DFT results

r2SCAN gives the (010) surface of Al2O3 [Pnnm] (19.4 Å film) a valence band maximum below the vacuum level of 7.83 eV.

PBEsol gives the α-cristobalite SiO2(100) surface (10.1 Å slab) a valence band maximum below the vacuum level of 7.07 eV. Measurements on SiO2 (amorphous) find an ionisation energy of 9.4 eV.

PBEsol predicts that the (110) surface of zinc-blende CuCl [F-43m] (13.1 Å film) has a valence band maximum below the vacuum level of 5.28 eV.

r²SCAN+D3(BJ)-ATM predicts that the YScInN3(010) surface [No. 44] (9.5 Å slab) has a valence band maximum below the vacuum level of 3.93 eV.

r2SCAN gives the SnGeSSe(11-20) surface [No. 160] (8.0 Å slab) a valence band maximum below the vacuum level of 4.92 eV.

rVV10 gives an ultrathin sheet of 2H-WTe2 (3-layer) a valence band maximum below the vacuum level of 4.70 eV.

PBEsol+D3 predicts that the Ga2Te3(010) surface [No. 9] (6.4 Å slab) has a valence band maximum below the vacuum level of 5.01 eV.

LDA gives an ultrathin sheet of CdCl2 [No. 166] (1-layer slab) a valence band maximum below the vacuum level of 7.93 eV.

PW91 predicts that the hexagonal diamond Si(11-20) surface [No. 194] (slab thickness 11.4 Å, H-passivated) has a valence band maximum below the vacuum level of 4.78 eV.

PBEsol gives the (100) surface of ZrO2 [Pca21] (5.3 Å film) a valence band maximum below the vacuum level of 7.36 eV.

PBE predicts that the Ba2PdO3(010) surface [No. 71] (8.3 Å slab) has a valence band maximum below the vacuum level of 3.04 eV.

PBE+D3(BJ) predicts that a sheet of SnPtS2Se2 [Pm] (2 layers) (remark: doubtful) has a valence band maximum below the vacuum level of 5.92 eV.

PBEsol gives the Ge2Si(100) surface [No. 12] (slab thickness 5.9 Å, H-passivated) a valence band maximum below the vacuum level of 4.56 eV.

rev-vdW-DF2 predicts that an ultrathin sheet of CrPCl [No. 156] (1-layer slab) (remark: doubtful) has a valence band maximum below the vacuum level of 6.41 eV.

r2SCAN gives the Ga4AsSb3(010) surface [No. 8] (10.6 Å slab) a valence band maximum below the vacuum level of 4.80 eV.

PBE0@PBE predicts that the MgZnTe2(11-20) surface [No. 156] (13.4 Å slab) has a valence band maximum below the vacuum level of 6.40 eV.

LDA gives the (11-20) surface of Hg2Zn2Se2TeS [R3m] (6.4 Å film) a valence band maximum below the vacuum level of 5.65 eV.

r2SCAN predicts that the Zn3S2Se(010) surface [No. 44] (5.8 Å slab) has a valence band maximum below the vacuum level of 5.93 eV.

HSE06 predicts that the (110) surface of GeSiO4 [C2221] (5.1 Å film) has a valence band maximum below the vacuum level of 9.77 eV.

PBE+D3(BJ) gives an ultrathin sheet of 2H-SnS2 (1-layer slab) a valence band maximum below the vacuum level of 6.76 eV. As measured, SnS2 (P-3m1) has an ionisation energy of 6.54 eV.

HSE06@PBE gives the (001) surface of ZrOS [P213] (11.3 Å film) a valence band maximum below the vacuum level of 5.29 eV.

rev-vdW-DF2 predicts that the (100) surface of PbFBr [P4/nmm] (4.1 Å film) has a valence band maximum below the vacuum level of 7.03 eV.

PBE gives the ZnSiN2(11-20) surface [No. 156] (9.1 Å slab) a valence band maximum below the vacuum level of 5.04 eV.

PBE0@PBE gives the (11-20) surface of SrMg2N2 [P-3m1] (7.3 Å film) a valence band maximum below the vacuum level of 4.51 eV.